Computed values

PBEsol run on silver(II) sulphate (P-1, triclinic) finished: formation energy = -0.98 eV atom⁻¹
PBEsol run on Cr2FeAl (Pmmm, orthorhombic) (remark: doubtful) finished: atomic volume = 11.5 Å³/atom
r2SCAN run on KSrTlCl6 (P312) finished: calculated min. direct gap = 2.945 eV
HSE06 run on TaPtCuZn (F-43m, cubic) finished: incompressibility = 200 GPa
evGW0@r²SCAN run on PbHg4Se5 (Imm2) finished: calculated energy gap = 0.98 eV
SevenNet-l3i5 (machine-learned potential) run on W3Pt6Co2Cu (Cmmm, orthorhombic) finished: aggregate shear-wave velocity V_S = 2.310 km s⁻¹, θ_D^el = 316.9 K
r2SCAN run on 211 MAX phase vanadium aluminium carbide, +4.5% uniaxial strain along [1-100], other dimensions held finished: lowest q = 0 optical phonon frequency ν_opt (minus sign if imaginary) = 105.6 cm-1
HSE06 run on Ba2Ag2SeTeF2 (P4mm, tetragonal) finished: formation energy = -2.18 eV atom⁻¹
HSE06 run on cesium metaniobate (R3m, rhombohedral) finished: mass per unit volume = 5.885 g/cm3, average nearest-neighbour interatomic distance = 2.052 angstrom, lattice constant a = 6.003 angstrom, c-axis lattice parameter = 7.427 angstrom, avg. NN distance at the Cs site (12 neighbors) = 3.019 angstrom
HSE06 run on Cu2InGaSe2S2 (Fmm2, orthorhombic) finished: atomic volume = 21.8 Å³/atom
PBEsol run on ordered Mg0.25Zn0.75Se (P3m1, trigonal) finished: formation energy = -0.79 eV atom⁻¹
HSE06 run on MgZnIn (F-43m) finished: mean density of states in a window of roughly ±0.2 eV centred on E_F = 0.293 states/eV per atom, Fermi-surface average of v_F = 12.48 10⁵ m/s, Hill-averaged shear modulus G_H = 26.42 GPa, isotropic Young's modulus in the Voigt–Reuss–Hill (VRH) scheme = 66.83 GPa, elastic constant C11 = 76.53 GPa, elastic constant C12 = 32.86 GPa
PBEsol run on Ti3Mn2Pd (P4/mmm, tetragonal) finished: lowest q = 0 optical phonon frequency ν_opt (minus sign if imaginary) = 82.69 cm-1
optPBE-vdW run on MgScRh (I4mm, tetragonal) finished: longitudinal sound velocity v_l (polycrystalline) = 4.843 km s⁻¹, aggregate shear-wave velocity V_S = 2.629 km s⁻¹, θ_D^el = 329.1 K
r²SCAN+SOC run on LaCuGe (P-6m2) finished: formation energy = -0.72 eV atom⁻¹
HSE06 run on ZrTiSn2C4 (P3m1, trigonal) finished: formation energy = 0.29 eV atom⁻¹